At the GGA-PBEsol level, SiGe in Iba2 shows a formation energy of 0.1 eV per atom.

According to HSE, Y<sub>3</sub>MgPt<sub>4</sub>Sb<sub>4</sub> in P-43m (remark: doubtful: it includes the strain energy of another functional's geometry) has a formation energy of -1.3 eV per atom.

According to PBEsol+D3(BJ), NaLiS in F-43m has a formation energy of -1.2 eV per atom.

At the RPA@r²SCAN level, GaSe in Fm-3m shows a formation energy of -0.4 eV per atom. Experimentally, GaSe (phase not stated) has a formation enthalpy of -158.99 kJ/mol, or -0.82391 eV/atom (298 K).

According to BEEF-vdW, In<sub>2</sub>Si<sub>2</sub>Te<sub>3</sub>S<sub>3</sub> in Cm has a formation energy of -0.4 eV per atom.

According to r²SCAN, In<sub>5</sub>As<sub>3</sub>S<sub>3</sub> in Pmm2 has a formation energy of -0.5 eV per atom.

According to vdW-DF-C09, CaAg<sub>2</sub>Se<sub>2</sub> in P-3m1 has a formation energy of -0.9 eV per atom.

According to optB88-vdW, Cd<sub>3</sub>TeS<sub>2</sub> in C2 (remark: doubtful: it includes the strain energy of another functional's geometry) has a formation energy of -0.5 eV per atom.